Computed values

1. CdZnGe2P4 [I-4]: the study of doping limits (r2SCAN, against HSE06's band edges) n-type doping limit (E_CBM − EF) 0.25 eV, p-type pinning level E_pin − E_VBM 0.13 eV, minimum of the electron and hole doping limits 0.13 eV
2. Sc₂MgTe₄ [Fd3̄m]: the study of doping limits (r2SCAN, against HSE06's band edges) n-type doping limit (E_CBM − EF) -0.33 eV, p-type pinning level E_pin − E_VBM -0.30 eV, minimum of the electron and hole doping limits -0.33 eV
3. Y₂CaS₄ [Pnma]: the study of doping limits (r2SCAN, against HSE06's band edges) n-type doping limit (E_CBM − EF) -0.19 eV, p-type pinning level E_pin − E_VBM 0.94 eV
4. MgZnSi2P4 [I-4]: the study of doping limits (r2SCAN, against HSE06's band edges) n-type doping limit (E_CBM − EF) -0.15 eV, p-type pinning level E_pin − E_VBM 0.51 eV
5. SnCs₂P₂ [Ibam]: the study of doping limits (r2SCAN, against HSE06's band edges) n-type doping limit (E_CBM − EF) 0.19 eV, p-type pinning level E_pin − E_VBM 0.04 eV
6. BaNa₅I₇ [Cmcm]: the study of doping limits (r2SCAN+rVV10, against HSE06's band edges) n-type doping limit (E_CBM − EF) -0.05 eV, p-type pinning level E_pin − E_VBM 0.39 eV, higher of the two doping limits, each measured into the gap from its band edge 0.39 eV
7. NbBO4 [I41/amd]: the study of doping limits (r2SCAN, against HSE06's band edges) n-type doping limit (E_CBM − EF) -0.73 eV, p-type pinning level E_pin − E_VBM 0.99 eV
8. kesterite-type ZnAg₂GeS₄: the study of doping limits (r2SCAN, against HSE06's band edges) n-type doping limit (E_CBM − EF) 0.55 eV, p-type pinning level E_pin − E_VBM 0.22 eV, higher of the two doping limits, each measured into the gap from its band edge 0.55 eV
9. PbYCuS3 [Pnma]: the study of doping limits (r2SCAN, against HSE06's band edges) n-type doping limit (E_CBM − EF) 1.16 eV
10. Hg2CdSe3 [Cc]: the study of doping limits (r2SCAN+rVV10, against HSE06's band edges) n-type doping limit (E_CBM − EF) -0.85 eV, p-type pinning level E_pin − E_VBM -0.04 eV
11. Hg₂GeSe₄ [I4̄]: the study of doping limits (r2SCAN+rVV10, against HSE06's band edges) n-type doping limit (E_CBM − EF) -0.34 eV, p-type pinning level E_pin − E_VBM 0.31 eV
12. ZnPrAsO [P4/nmm]: the study of doping limits (r2SCAN+rVV10, against HSE06's band edges) n-type doping limit (E_CBM − EF) 0.39 eV, p-type pinning level E_pin − E_VBM -0.76 eV
13. chalcopyrite SnBeP₂: the study of doping limits (r2SCAN+rVV10, against HSE06's band edges) n-type doping limit (E_CBM − EF) -0.01 eV, p-type pinning level E_pin − E_VBM -0.10 eV
14. Bi₄As₂S₃ [P3̄m1]: the study of doping limits (r2SCAN+rVV10, against HSE06's band edges) n-type doping limit (E_CBM − EF) 0.13 eV, p-type pinning level E_pin − E_VBM 0.83 eV
15. AlBa₂Se₄ [P2₁/c]: the study of doping limits (r2SCAN+rVV10, against HSE06's band edges) n-type doping limit (E_CBM − EF) 0.37 eV, p-type pinning level E_pin − E_VBM 0.10 eV, higher of the two doping limits, each measured into the gap from its band edge 0.37 eV
16. inverse spinel zinc orthostannate [Imma]: the study of doping limits (r2SCAN, against HSE06's band edges) n-type doping limit (E_CBM − EF) -0.63 eV, p-type pinning level E_pin − E_VBM 1.31 eV
17. HgAg₂SiSeS₃ [Pc]: the study of doping limits (r2SCAN+rVV10, against HSE06's band edges) n-type doping limit (E_CBM − EF) 0.77 eV
18. barium indium tantalate [Fm3̄m]: the study of doping limits (r2SCAN, against HSE06's band edges) n-type doping limit (E_CBM − EF) 1.80 eV, p-type pinning level E_pin − E_VBM 1.15 eV, minimum of the electron and hole doping limits 1.15 eV
19. Ag2ZnSnS4 [I-42m]: the study of doping limits (r2SCAN, against HSE06's band edges) n-type doping limit (E_CBM − EF) 0.217 eV, p-type pinning level E_pin − E_VBM 0.07 eV
20. In₂BaSb₄ [Pnma]: the study of doping limits (r2SCAN+rVV10, against HSE06's band edges) n-type doping limit (E_CBM − EF) -0.09 eV, p-type pinning level E_pin − E_VBM -0.36 eV, minimum of the electron and hole doping limits -0.36 eV
21. BeZn₄S₅ [I4̄m2]: the study of doping limits (r2SCAN+rVV10, against HSE06's band edges) n-type doping limit (E_CBM − EF) 0.83 eV, p-type pinning level E_pin − E_VBM -0.28 eV
22. ZrSr₆O₈ [Fm3̄m]: the study of doping limits (r2SCAN, against HSE06's band edges) n-type doping limit (E_CBM − EF) -0.05 eV, p-type pinning level E_pin − E_VBM 1.63 eV, minimum of the electron and hole doping limits -0.05 eV
23. AlAg₂BO₄ [I4̄]: the study of doping limits (r2SCAN, against HSE06's band edges) n-type doping limit (E_CBM − EF) 0.77 eV, p-type pinning level E_pin − E_VBM -0.13 eV
24. Ho₂PbTe₄ [P2/m]: the study of doping limits (r2SCAN, against HSE06's band edges) n-type doping limit (E_CBM − EF) 0.635 eV, p-type pinning level E_pin − E_VBM 0.43 eV